Calculated properties

* RbMnP2O8 (P-1, #2): r2SCAN+U average Bader volume of Rb 26.7 Å^3, average Bader volume of Mn 6.5 Å^3, average Bader volume of P 2.9 Å^3, average Bader volume of O 15.3 Å^3
* SnDyLi (P63mc, #186): DFT (r2SCAN) average Bader volume of Li 3.6 Å^3, average Bader volume of Dy 20.1 Å^3, average Bader volume of Sn 45.3 Å^3
* Ta2Rh5Al (Pbam): DFT (r2SCAN) average Bader volume of Ta 12.4 Å^3, average Bader volume of Rh 17.2 Å^3, average Bader volume of Al 5.4 Å^3
* RbMnInI4 (P21/m): r2SCAN+U+rVV10 average Bader volume of Rb 29.9 Å^3, average Bader volume of Mn 16.1 Å^3, average Bader volume of In 33.3 Å^3, average Bader volume of I 52.5 Å^3
* Y2Pt9Al (Cmmm): DFT (r2SCAN) average Bader volume of Y 14.9 Å^3, average Bader volume of Pt 19.8 Å^3, average Bader volume of Al 5.8 Å^3
* dicobalt diphosphate (C2/c, #15): r2SCAN+U average Bader volume of Co 10.3 Å^3, average Bader volume of P 2.7 Å^3, average Bader volume of O 14.0 Å^3
* Sn2AuS (R-3m, #166): DFT (r2SCAN) average Bader volume of Au 25.9 Å^3, average Bader volume of Sn 20.6 Å^3, average Bader volume of S 24.4 Å^3
* YLa4Se7 (Cm, #8): r2SCAN+rVV10 average Bader volume of La 22.4 Å^3, average Bader volume of Y 15.6 Å^3, average Bader volume of Se 34.6 Å^3